Simulation summary

OH adsorbed on Mo(110) precovered with 15.2 O per nm², 1.12 nm² cell; rev-vdW-DF2 (remark: this method missed its lab check on clean surfaces; the surface itself rearranges); formation energy (against H2O(g) and H2(g)): -0.17 eV; change in adsorption energy from the clean surface (positive if weaker): 1.25 eV
amorphous indium gallium zinc oxide with an atomic ratio of In:Ga:Zn = 1:1:2, Ga atom (bonded to 5 O; 3.01 Å from the defect) at interstitial H (charge -1; as H on metal; nearest metals Zn at 1.8 Å, In at 1.9 Å, Zn at 2.9 Å, Ga at 3.0 Å and Zn at 3.2 Å); DFT-r2SCAN (remark: not checked against measurements; a learned potential made the glass; usually not the lowest form at this charge; without the cell's charged background, about 0.2 eV higher per unit of positive charge; with the core hole its sign may differ); initial-state Ga 1s binding-energy shift (relative to its element's mean in the defect-free film): -0.20 eV; initial-state Ga 1s binding-energy shift (relative to the same atom without the defect): -0.09 eV
zinc-blende GeSi, Hf at the Si position (HfSi), with the pure elements as reservoirs; rev-vdW-DF2 with HSE06 band edges (remark: not checked against measurements); formation energy with Fermi level in mid gap: 2.11 eV; most stable charge with Fermi level in mid gap: 0.00 e
reaction 1/2 [RhCl(PF3)2]2(g) + 1/2 H2(g) → Rh(s) + 2 PF3(g) + HCl(g); ωB97M(2) with measured sublimation enthalpies (remark: the same calculation in ωB97M-V missed its lab check); reaction enthalpy at 298 K: 1.08 eV
Si(100)-(2×1) with one Cl on each dimer atom and adsorbed MoO₂Cl₂, coverage 0.85 per nm², intact; r2SCAN+rVV10 (remark: at best metastable, as a reacted form is lower in r2SCAN+rVV10); deformation energy of the surface: 0.00 eV; deformation energy of the adsorbate: 0.00 eV; interaction energy of the deformed adsorbate and surface: -0.31 eV; nonlocal dispersion term of the adsorption energy: -0.22 eV; zero-point energy change on adsorption: 0.01 eV; highest harmonic wavenumber of the adsorbate: 1033 cm-1
Al(C₂H₅)Cl₂* dissociation into AlCl₂* and C₂H₅* on the Al/Ni-terminated NiAl(110) surface; harmonic transition-state theory on rev-vdW-DF2 (remark: this method missed its lab check on barriers); log10 of the forward rate constant in s⁻¹ (200 °C): 5.1; log10 of the forward rate constant in s⁻¹ (300 °C): 6.4; log10 of the forward rate constant in s⁻¹ (400 °C): 7.3; log10 of the backward rate constant in s⁻¹ (300 °C, per site at unit coverages): 10.2; log10 of the reaction probability per collision from the gas (300 °C): 0.0
cyclo[C(CH₂)CHCHCHCH]_ad + O_ad → cyclo[C(CH)CHCHCHCH]_ad + OH_ad on the (0001) surface of Ru; RPBE//rev-vdW-DF2; activation barrier from the separately adsorbed reactants: 1.87 eV
amorphous InGaZnO₄ surface with OH at an areal density of 6.9 nm⁻², Cl atom (bonded to In of the surface; accepting an H bond from O) of reacted SiMe3Cl (split into C3H9Si (on O) and Cl (on In)), coverage 0.86 per nm²; r2SCAN+rVV10 (remark: one small patch, and a learned potential made the glass; the surface is metastable, as it has a lower form; other products may be lower); bond length Cl-In (to the surface): 2.44 Å; hydrogen-bond length from H to its acceptor (accepted from O): 2.13 Å; height above the adsorbate-free surface's top heavy atom: 0.6 Å
gas-phase bond fission of BCl₂Br yielding BCl₂ + Br; CCSD(T)//ωB97X-D3(BJ) (remark: not checked against measurements); bond dissociation energy at 0 K: 4.23 eV
HCl-adsorbed a-Al₂O₃ (5.4 HCl/nm², initially bare surface), reaction HCl(g) → HCl(surface, split or whole), 1.11 nm² cell; rev-vdW-DF2//r2SCAN+rVV10 (remark: not checked against measurements; a rebuilt layer, which a real surface needn't reach; one patch of a glass that a learned potential made); mean reaction energy (from zero up to this coverage): -1.36 eV; mean reaction energy (from 2.7 per nm² up to this coverage): -0.85 eV
wz-GaN, (0001) film at -3% biaxial strain, single domain; DFT-r2SCAN (remark: not checked against measurements); piezoelectric constant d33,f of a clamped film (along its normal): 0.93 pm/V
Ge vacancy near the heterointerface of Si₀.₅Ge₀.₅ coherently grown on Si(001), 7.8 Å into the Si0.5Ge0.5 from interface 1, at a site bonded to 2 Ge + 2 Si; DFT-HSE06 (remark: one site in one model; shallow levels aren't counted; a nearby site is lower; a lower state of another sort isn't counted); stable charge with the Fermi level at the VBM of Si0.5Ge0.5: 0.00 e; stable charge with the Fermi level at the CBM of Si0.5Ge0.5: -2 e
gas-phase dissociative electron attachment e⁻ + InH(NMe3) → In(NMe3)⁻ + H; B2GP-PLYP-D3(BJ)//ωB97X-D3(BJ) (remark: not checked against measurements); thermochemical threshold energy at 0 K: 2.53 eV
wurtzite InN, N vacancy, charge +3; r2SCAN + T-matrix (remark: not checked against measurements; the defect's scattering is probably a little low; a weak resonance can come from the cell's size; a lower structure may have been missed; this charge state may not be the stable one); resonant phonon-scattering frequency: 1.8 THz
the gas-phase reaction Al(CH3CH(CH3)O)(CH3)2 + HOSiH2OSiH2OH → Al(OSiH2OSiH2OH)(CH3)2 + CH3CH(CH3)OH, path: proton relay through the neighboring OH; second reactant: a molecular model of a pair of neighbouring silanols; surface modeled: silica; PBE0-D3(BJ)//ωB97X-D3(BJ) (remark: not checked against measurements; the saddle lies below the separated products; the direct proton transfer may be lower); activation enthalpy at 298 K (from separated reactants, singlet path): -117.3 kJ/mol
nitrogen substituting for oxygen in amorphous gallium zinc oxide with Ga:Zn = 5:1, at an O site originally bonded to Ga at 1.84 Å, Ga at 1.86 Å, Zn at 2.03 Å, Fermi level at the conduction band minimum, against ½N2 and ½O2; HSE06 (relaxed in HSE06) (remark: a learned potential made the glass; not checked against measurements, and a related check on crystals missed; one site in one model); formation energy (charge +1): 6.36 eV; formation energy (charge 0): 4.57 eV; formation energy (charge -1): 2.89 eV
amorphous In-Ga oxide (In:Ga = 1:2), In atom (bonded to 4 O and 1 H; to 5 O without the defect; 1.98 Å from the defect) at an O vacancy holding one H (charge +1; as H on metal; the missing O was bonded to 4 In; nearest metals In at 2.1 Å, In at 2.2 Å, In at 2.3 Å, Ga at 3.3 Å and In at 3.6 Å); DFT-r2SCAN (remark: not checked against measurements; a learned potential made the glass; without the cell's charged background, about 0.2 eV higher per unit of positive charge; with the core hole its sign may differ); initial-state In 1s binding-energy shift (relative to its element's mean in the defect-free film): 0.53 eV; initial-state In 1s binding-energy shift (relative to the same atom without the defect): 0.16 eV
free-standing (2̄01) nanosheet of β-Ga₂O₃ (C2/m) containing 8 layers of cations, indexed on a 12.2 × 3.0 × 5.8 Å cell, bare; r2SCAN+rVV10 (remark: not checked against measurements); surface energy (mean of both faces): 1.30 J/m2; energy relative to the bulk β (C2/m) phase: 226.8 meV per cation; magnitude of the difference between its faces' vacuum levels: 0.00 eV
V_O near the a-HfO₂/a-In₃GaZn₂O₈ interface, 2.5 Å into the amorphous In3GaZn2O8 from interface 1, at a site bonded to 3 In + 1 Zn; DFT-HSE06 (remark: one site in one model; shallow levels aren't counted; a lower structure may be missing); stable charge across the gap of amorphous In3GaZn2O8: 2 e
hydrogen-assisted abstraction NiCl₂* + H* → NiCl* + HCl* on Ni-terminated δ-Ni₂Si(100) (axes b < a < c); optB88-vdW//rev-vdW-DF2 (remark: this method puts whole depositions too far uphill); reaction energy (each species adsorbed separately): 0.91 eV
an O vacancy near the interface of amorphous HfO2 on amorphous InGaZnO4, 5.2 Å into the amorphous InGaZnO4 from interface 2, at a site bonded to 1 Ga + 2 In, Fermi level at the VBM of amorphous InGaZnO4, against O2 molecules; DFT-HSE06 (remark: one site in one model; not checked against measurements); formation energy (charge 0): 3.36 eV
Al-substituted polar orthorhombic Hf₀.₅Zr₀.₅O₂ with Al on 6.25% of cation sites, having compensating vacancies on 1.56% and uncompensated vacancies on 3.12% of its O sites, stress-free, one quasi-random Hf15Zr15Al2O61 cell; DFT (LDA) (remark: not checked against measurements; uncertain, as one strain is very soft); Hill bulk modulus: 220 GPa; Hill shear modulus: 101 GPa
the gas-phase dissociation TiF(NH3)⁺ → Ti(NH3)⁺ + F; ωB97M-V//ωB97X-D3(BJ) (remark: not checked against measurements); dissociation energy at 0 K: 5.65 eV
perovskite CaTiO3 with 7 Zr for Ti in 8 formula units, one quasi-random cell, stress-free, space group P-1, pseudocubic axes a ≤ b ≤ c; PBEsol on r2SCAN+rVV10 geometries (remark: not checked against measurements); mean Born effective charge of Ca along a: 2.35 e; mean Born effective charge of Ca along b: 2.43 e; mean Born effective charge of Ca along c: 2.46 e; mean Born effective charge of Zr along a: 5.83 e; mean Born effective charge of Zr along b: 5.93 e; mean Born effective charge of Zr along c: 5.93 e
freestanding ZnO thin film with (112̄0) orientation and 10 cation layers derived from the wurtzite structure (P63mc), with 3 HF taken up on each face per 29 Å² cell; r2SCAN on r2SCAN+rVV10 geometries (remark: not checked against measurements); surface energy (mean of both faces, relative to the crystal and free HF at 0 K): -1.24 J/m2; energy relative to the bulk wurtzite (P63mc) phase and free HF at 0 K: -224.4 meV per cation; energy change from the bare film (per HF taken up, negative if favorable): -1.453 eV
gas-phase reaction C6H6 → cyclo[CCHCHCHCHCH] + H; a collision-limit estimate on r2SCAN-D4//PBE0-D3(BJ) with Lindemann falloff (remark: not checked against measurements); log10 of an upper bound on the rate constant in s⁻¹ (300 °C, in 100 Pa of N2): -23.1
rutile O₂Sn [P4₂/mnm], N at the O position (NO), charge -1, no free-carrier scattering, 1e20 defects/cm³, averaged over directions; r2SCAN + T-matrix and Boltzmann transport (remark: this method missed its lab check on dopants that give free carriers; the defect's scattering is probably a little low); reduction of the lattice thermal conductivity at 300 K: 5.5 %; added thermal resistivity at 300 K: 1.2 m K/kW
Cl-atom loss on electron ionization of gaseous AlCl(OSiH₃) (products: Al(OSiH₃)⁺ + Cl + 2 e⁻); CCSD(T)//ωB97X-D3(BJ) (remark: not checked against measurements); thermochemical threshold energy at 0 K: 11.84 eV
hydroxylated monoclinic ZrO2(-111), with 4.5 bridging OH per nm², reaction C5H7O2* + H2O → Hacac + OH* at a full inhibitor layer of acetylacetone (enol) (bound by Hacac + OH* → C5H7O2* + H2O; 3.0 per nm²), 1.33 nm² cell; HSE06-D3(BJ)//r2SCAN+rVV10 (remark: r2SCAN+rVV10 missed its lab check on layers' densities and losses); activation barrier (from the adsorbed state): 1.57 eV; transition-state energy (relative to the separated reactants): 0.82 eV; reaction energy (from the separated reactants to the separated products): 0.99 eV
gas-phase dissociative ionization e⁻ + RuCpCl(CO)2 → RuCp(CO)2⁺ + Cl + 2 e⁻; PBE0-D3(BJ)//ωB97X-D3(BJ) (remark: not checked against measurements); thermochemical threshold energy at 0 K: 10.23 eV
second intermediate in the aqueous cleavage of the Si-Si bond of SiF2-Si on an edge of a ten-atom cage cut from silicon and capped with H, as on a (100) face (a cluster model of silicon) by OH⁻, 3 further explicit waters, etchant at 1 mol/L, associative path; at this point: with the bond broken and a new group on the center; B3LYP-D4/C-PCM; Si-Si distance (bond to the leaving group): 3.907 Å; Si-O distance (new bond): 1.619 Å; angle between the new bond and the bond to the leaving group: 81 degrees
4H-CSi, Hg at the Si position (HgSi), in its lowest form at each charge; DD-r2SCAN (remark: not checked against measurements); relaxation volume (charge 0): 11.0 Å³; slope of the formation energy with tensile biaxial strain in the (001) plane (charge 0): -218 meV/%; slope of the formation energy with tensile strain under uniaxial stress along [100] (charge 0): -87 meV/%